Calculated properties

O diffusion along the coincidence interface of Ir(111) with O-terminated α-quartz SiO2(0001) (matched at 13:4 surface cells, rotated by 13.9°, SiO2 strained by -0.4% and -0.4%) was studied in RPBE (remark: the same calculation in r2SCAN missed its lab check; an idealized interface), where its energy of the substitutional O above the most stable state of O there equals 0.00 eV. O diffusion along the coincidence interface of Cu(111) with O-terminated α-quartz SiO2(0001) (matched at 4:1 surface cells, rotated by 0°, SiO2 strained by 2.8% and 2.8%) was studied in r2SCAN meta-GGA (remark: this method missed its lab check; an idealized interface), where its energy of the substitutional O above the most stable state of O there equals 0.07 eV and its energy of the interstitial O above the most stable state of O there equals 0.00 eV.